| compound | system | theory | remark | transition-state energy referenced to the reactants at infinite separation [eV] | ΔE‡ (from the adsorbed state) [eV] | energy of the adsorbed products relative to the separated reactants [eV] | reaction energy from the separated reactants to the separated products [eV] |
|---|---|---|---|---|---|---|---|
| a-Si₃N₄ slab terminated by NH₂ (4.3 nm⁻²) and NH (4.3 nm⁻²) | reaction N-[C6H12BO2]* + Hf(NMe2)4 → N-Hf(NMe2)3* + [C6H12BO2]NMe2 (Hf(NMe2)4 = tetrakis(dimethylamido)hafnium) at a full inhibitor layer of pinacolborane (bound by HBpin + H* → BC6H12O2* + H2; 1.7 per nm²), supercell area of 1.16 nm² | optB88-vdW//r2SCAN+rVV10 | not checked against measurements; its edge-sharing tetrahedra may be unusually reactive; one patch of a glass that a learned potential made; the slab has a lower form | 0.89 | 2.07 | 0.21 | -0.34 |